Computed values

[hybrid DFT (HSE06)] P8Sr5 in C2/m, interstitial H atom (H_i): transition level above valence band (+1/-1) = 1.24 eV, transition level below conduction band (+1/-1) = 0.63 eV
[DFT (r2SCAN)] Si-I, Pt–F complex (Pt_Si–F_i) (remark: at or just beyond a band edge in HSE06): transition level above valence band (-1/-2) = 0.99 eV